NiNa4TeO6 [P-1] by r²SCAN+U -> Ni-site V_zz 1.40 ×10²¹ V/m², asymmetry parameter of the electric field gradient at Ni 0.50, modulus of the nickel nuclear quadrupole coupling e²Qq/h 5.48 MHz, highest zero-field quadrupole resonance frequency of the Ni nuclei 2.85 MHz, Te-site V_zz -2.82 ×10²¹ V/m², asymmetry parameter of the electric field gradient at Te 0.34